Calculated properties

1. Cu2Co3 (space group Fmmm), external pressure of 5 GPa: WC density of states within about 0.2 eV of the Fermi level 0.943 states/eV per atom, spin polarisation near the Fermi level -67.53 %, largest spin moment on one atom 1.690 μB
2. TiSiGe (space group P2/c): r²SCAN volume 14.9 Å³ per atom
3. V3Mo4 (space group I4/mmm), +0.75% biaxial strain in the (110) plane: r²SCAN lattice constant a 3.076 Å, lattice constant c 21.67 Å, density 8.690 g/cm³, mean distance to the nearest neighbour 2.651 Å, shortest distance from V to its first shell of neighbours 2.643 Å, longest distance from V to its first shell of neighbours 2.693 Å
4. BiCrCl6 (space group C2): rVV10 (remark: without LO-TO splitting) highest zone-center phonon 306 cm⁻¹
5. chalcopyrite zinc germanium arsenide, external pressure of 0.5 GPa: HSE calculated band gap 1.07 eV; vs expt.: ZnGeAs2 (chalcopyrite, I-42d) at ambient pressure: band gap = 1.15 eV (at Γ)
6. CuNbO3 (space group P21/c): r²SCAN (remark: doubtful: two programs disagree under PBEsol) shortest distance from Nb to its first shell of neighbours 1.887 Å, longest distance from Nb to its first shell of neighbours 2.184 Å
7. CuCoSnTe4 (space group Imma): r²SCAN+rVV10 calculated band gap 0.00 eV
8. Mn2VS4 (space group C2/m): TM density of states within about 0.2 eV of the Fermi level 0.606 states/eV per atom, spin polarisation near the Fermi level -32.24 %, largest spin moment on one atom 2.194 μB